First-principles data

1. FeAl2O4 [I41/amd], at 300 K: r2SCAN+U 3rd-order/2nd-order force ratio in percent for thermal displacements with classical statistics 13, percentage contribution of four-phonon processes to the scattering of heat-carrying phonons 6, tunnelling contribution as a percentage of thermal conductivity 4
2. BiCa2Ba2AsO [I4mm], electron carriers: HSE06 with spin–orbit coupling thermoelectric power (TEP) at 900 K with doping of 1e+18 per cubic centimetre -74 μV/K, thermoelectric power (TEP) at 900 K with doping of 1e+19 per cubic centimetre -248 μV/K, thermoelectric power (TEP) at 900 K with doping of 1e+20 per cubic centimetre -126 μV/K
3. GaO [P41212]: DFT-r2SCAN max. EO coefficient rij 0.33 pm/V, largest product of the cubed refractive index and the Pockels coefficient 2.45 pm/V, highest n³r normalized by the relative permittivity in the field direction 0.36 pm/V
4. VBaAs2O8 [P2_1/c], at 300 K: r2SCAN+U median mean free path of heat carriers 8.7 nm, median vg of heat-carrying phonons 1.9 km s⁻¹, κ-weighted median phonon relaxation time 5.2 ps
5. In2Li2GeS6 [Cc]: DFT-r2SCAN (remark: signs depend on the cell's orientation) ionic Pockels coefficient r11 -0.65 pm/V, ionic Pockels coefficient r53 0.49 pm/V, ionic Pockels coefficient r31 0.17 pm/V, ionic Pockels coefficient r33 -0.13 pm/V, ionic Pockels coefficient r51 -0.41 pm/V, ionic Pockels coefficient r23 -0.25 pm/V
6. paralaurionite (PbOHCl): r2SCAN+rVV10 centroid of the Pb-projected phonon DOS 72 1/cm, centroid of the O-projected phonon DOS 369 1/cm, centroid of the H-projected phonon DOS 1594 1/cm, centroid of the Cl-projected phonon DOS 120 1/cm
7. VIn3O7 [Cmcm], electron carriers: HSE06 with spin–orbit coupling thermoelectric power (TEP) at 300 K with doping of 1e+18 per cubic centimetre -588 μV/K, thermoelectric power (TEP) at 300 K with doping of 1e+19 per cubic centimetre -393 μV/K, thermoelectric power (TEP) at 300 K with doping of 1e+20 per cubic centimetre -217 μV/K, thermoelectric power (TEP) at 300 K with doping of 1e+21 per cubic centimetre -77 μV/K
8. Zn2SnSiAs4 [I-42m]: DFT-r2SCAN cell volume per atom 23.2 Å^3/atom
9. BeCsF3 [Pnma]: DFT-r2SCAN phonon cut-off frequency ν_max 994 1/cm, maximum longitudinal phonon frequency at the Gamma point 994 1/cm, phonon band centre 325 1/cm, first-moment Debye temperature 623 K, largest phonon band gap 63 1/cm, vibrational zero-point energy 60.4 meV/atom
10. Pd2La2O5 [P4_2/m], electron carriers: r2SCAN with spin–orbit coupling thermoelectric power (TEP) at 900 K with doping of 1e+18 per cubic centimetre -702 μV/K, thermoelectric power (TEP) at 900 K with doping of 1e+19 per cubic centimetre -507 μV/K, thermoelectric power (TEP) at 900 K with doping of 1e+20 per cubic centimetre -312 μV/K, thermoelectric power (TEP) at 900 K with doping of 1e+21 per cubic centimetre -136 μV/K
11. Ga2SrBa2As4 [C2/m]: HSE06 with spin–orbit coupling undoped thermopower S at 300 K with relaxation time inversely proportional to the DOS -433 μV/K, undoped thermopower S at 600 K with relaxation time inversely proportional to the DOS -238 μV/K, undoped thermopower S at 900 K with relaxation time inversely proportional to the DOS -202 μV/K
12. NaBe4SbO7 [P63mc], at 300 K: DFT-r2SCAN lattice thermal conductivity 18 W/mK, kL (no isotope scattering) 18 W/mK, κph with boundary scattering for 100 nm grains 9.2 W/mK, lattice thermal diffusivity αL 6.2 mm²/s, isochoric heat capacity Cv 2.90 MJ/(m³ K), anharmonic phonon linewidth as a percentage of phonon frequency (weighted by heat capacity) 1.5
13. Mg4Ir7As6 [Im-3m]: PBEsol with spin–orbit coupling resistivity temperature coefficient α at 300 K 0.36 % per K, ρ(77 K) 16 μΩ·cm, ρ_wire (8 nm, 300 K, best of three axes) 110 μΩ·cm, current-weighted average electron MFP ⟨ℓ⟩ at 300 K 4.3 nm, transport relaxation time τtr (Drude model, 300 K) 11 fs, carrier thermal conductivity at 300 K according to the Wiedemann–Franz law 8.3 W/mK
14. scheelite-type AgIO4: DFT-HSE06 electronic part of the relative permittivity (εel) 4.03, index of refraction (n) 2.01, birefringence 0.007, below-bandgap Fresnel reflectance 0.112, electronic polarizability 10.2 Å³ per formula unit
15. monoclinic double perovskite NbScSr2O6, electron carriers: HSE06 with spin–orbit coupling maximum PF/τ at 300 K 26 ×10¹⁰ W/(m K² s), maximum PF/τ at 600 K 63 ×10¹⁰ W/(m K² s), maximum PF/τ at 900 K 94 ×10¹⁰ W/(m K² s)
16. chalcopyrite GaInSb2: r2SCAN+rVV10 square root of the per-axis mean-square displacement (MSD) of In at 0 K 0.043 angstrom, square root of the per-axis mean-square displacement (MSD) of Ga at 0 K 0.046 angstrom, square root of the per-axis mean-square displacement (MSD) of Sb at 0 K 0.040 angstrom
17. Ag2BeSnSe4 [I-4], electrons: r2SCAN with spin–orbit coupling (remark: The undoped crystal's own electrons and holes change the coefficient by 10 μV/K or more up to 10¹⁸ per cm³ at 900 K, and the second set's often at heavier doping and lower temperature too. Those values hang on the gap, and on giving electrons and holes the same relaxation time. r2SCAN usually makes a gap too narrow. HSE06 gives these bands a gap of 1.39 eV) maximum PF/τ at 300 K 3.4 ×10¹⁰ W/(m K² s), maximum PF/τ at 600 K 10 ×10¹⁰ W/(m K² s), maximum PF/τ at 900 K 18 ×10¹⁰ W/(m K² s)
18. Sm2ReO5 [P4/n], at 600 K: DFT-r2SCAN median mean free path of heat carriers 18 nm, median vg of heat-carrying phonons 2.5 km s⁻¹, κ-weighted median phonon relaxation time 6.0 ps
19. MnMgP4O12 [C2/c]: r2SCAN+U total magnetic moment per atom 0.00 μ_B/atom
20. Au4LaSi2 [Cmmm], Au 4f core level, reference: gold, in space group 225: DFT-r2SCAN binding energy relative to the Fermi level 84.70 eV, core-electron binding energy shift (ΔCEBE) 0.70 eV, ΔBE (initial-state contribution) 0.70 eV, screening contribution to the core-level shift 0.00 eV
21. WMgGdNaO6 [P2_1]: DFT-r2SCAN vib. free energy (50 K) 65 meV/atom, vib. free energy (100 K) 64 meV/atom, vib. free energy (200 K) 55 meV/atom, vib. free energy (298 K) 38 meV/atom, vib. free energy (600 K) -50 meV/atom, vib. free energy (1000 K) -222 meV/atom
22. rock-salt YSe [Fm-3m]: DFT-r2SCAN phonon cutoff energy 26 meV
23. chalcopyrite AlGaAs2: DFT-r2SCAN E_hull 4 meV/atom, atomization energy per atom 3.58 eV atom⁻¹, mass density 4.48 g/cm³
24. kieserite-type MgSeO4·H2O [C2/c]: DFT-r2SCAN cell volume per atom 10.7 Å^3/atom
25. TaScSi2O8 [I-4m2], at 600 K: DFT-r2SCAN intragrain lattice thermal conductivity along a for a grain size of 100 nm 5.3 W/mK, b-axis κph within one 100 nm crystallite 5.3 W/mK, lattice thermal conductivity along the c axis within a single 100 nm grain 6.3 W/mK
26. monoclinic double perovskite NbInSr2O6: DFT-r2SCAN square root of the per-axis mean-square displacement (MSD) of Sr at 298 K 0.087 angstrom, square root of the per-axis mean-square displacement (MSD) of In at 298 K 0.059 angstrom, square root of the per-axis mean-square displacement (MSD) of Nb at 298 K 0.057 angstrom, square root of the per-axis mean-square displacement (MSD) of O at 298 K 0.090 angstrom
27. Hg3BeTe4 [I-42m]: r2SCAN+rVV10 vib. free energy (50 K) 21 meV/atom, vib. free energy (100 K) 12 meV/atom, vib. free energy (200 K) -20 meV/atom, vib. free energy (298 K) -64 meV/atom, vib. free energy (600 K) -240 meV/atom, vib. free energy (1000 K) -533 meV/atom
28. Au2BaTe2 [I4_1/amd], holes: HSE06 with spin–orbit coupling thermoelectric power (TEP) at 600 K with doping of 1e+18 per cubic centimetre 590 μV/K, thermoelectric power (TEP) at 600 K with doping of 1e+19 per cubic centimetre 393 μV/K, thermoelectric power (TEP) at 600 K with doping of 1e+20 per cubic centimetre 206 μV/K, thermoelectric power (TEP) at 600 K with doping of 1e+21 per cubic centimetre 64 μV/K
29. Bi3O5 [P-1], holes: HSE06 with spin–orbit coupling thermoelectric power (TEP) at 600 K with doping of 1e+18 per cubic centimetre 726 μV/K, thermoelectric power (TEP) at 600 K with doping of 1e+19 per cubic centimetre 527 μV/K, thermoelectric power (TEP) at 600 K with doping of 1e+20 per cubic centimetre 330 μV/K, thermoelectric power (TEP) at 600 K with doping of 1e+21 per cubic centimetre 135 μV/K
30. AlLaBa2S5 [Cmc2_1]: r2SCAN+rVV10 and r2SCAN max. thickness-shear k² 1.0 %, thin-film piezo coefficient e31f (max.) 0.23 C/m2, largest piezoelectric energy harvesting (PEH) figure of merit 0.57 GPa
31. Ga4SiO8 [C2/m]: DFT-r2SCAN slope of the VB edge energy vs. temperature at T = 300 K in a fixed cell 0.36 meV/K, shift of the valence band top due to zero-point vibrations in a fixed cell 426 meV, valence band edge shift at 300 K (fixed lattice) 481 meV
32. MgAg2GeS4 [I-4]: DFT-r2SCAN averaged Ag self-IFC 44 N/m, averaged Mg self-IFC 109 N/m, averaged Ge self-IFC 249 N/m, averaged S self-IFC 139 N/m